Calculations on a single iridium adatom on platinum (111) subjected to 1.5% in-plane biaxial compression with r²SCAN+rVV10 yield a distance to the nearest Pt atom (at the easiest hop's saddle) of 2.44 Å, a height above the clean surface's outermost atom (at the easiest hop's saddle) of 1.84 Å, a Bader charge (at the easiest hop's saddle) of 0.15 e and a magnitude of its Hirshfeld spin moment (at the easiest hop's saddle) of 1.58 μB.